Simulation summary

| Crystal | Space group | System | Theory | Remark | Ionization energy [eV] | measured |
|---|---|---|---|---|---|---|
| Bi₂Se₃ | Pnma | (100) face, 5.8 Å thick layer | r²SCAN+rVV10 | - | 5.7 | - |
| BaSb2O6 | P-31m | (11-20) surface, 10.8 Å film | DFT-r2SCAN | - | 7.3 | - |
| InAlCTe | R3m | (112̄0) face, 7.1 Å thick layer | PBE+D4 | - | 4.6 | - |
| TiO2 | P6222 | (11-20) surface, 6.7 Å film | DFT-HSE06 | - | 7.9 | TiO2 (anatase, I41/amd): ionisation energy 7.3 eV (valence band maximum relative to vacuum) |
| zinc-blende SnGe | - | (110) face, H-passivated thin film, t = 4.4 Å | DFT-PBE | - | 4.9 | - |
| Pb2Be2MgS5 | C2/m | (100) surface, 6.4 Å film | DFT-PBEsol | - | 5.4 | - |
| Ca₂SnO₄ | Pbam | (010) face, 4.8 Å thick layer | DFT-PBEsol | - | 4.8 | - |
| CdZnTe2 | P3m1 | (11-20) surface, 6.7 Å film | DFT-PBE | - | 5.5 | - |
| WS2 | - | sheet | PBE+SOC | - | 5.5 | - |
| AlNbO4 | Cmmm | (010) surface, 6.5 Å film | HSE06@PBE | - | 8.3 | - |
| Ge2SSe | - | neutral Se vacancy in a sheet, 32-atom cell | revPBE | doubtful | 4.3 | - |
| GaSBr | Pmmn | free-standing 2D crystal, 1-layer slab | HSE06@PBE | - | 7.0 | - |
| In₂AlN₃ | Imm2 | (010) face, 15.2 Å thick layer | DFT-PBEsol | - | 5.2 | - |
| trirutile-type MgTa₂O₆ | - | (100) face, 9.5 Å thick layer | HSE06@PBE | - | 9.3 | - |
| PbFCl-type BiOBr | - | free-standing 2D crystal, 2 layers thick | HSE06@PBE | - | 7.8 | BiOBr (P4/nmm): ionisation energy 5.94 eV (as-prepared powder, UPS) |
| Sr₂NF | - | film with its surfaces parallel to the (112̄0) planes, film thickness ~8 Å, {110}-oriented with respect to the parent cubic axes | PBE+D3(BJ) | - | 2.2 | - |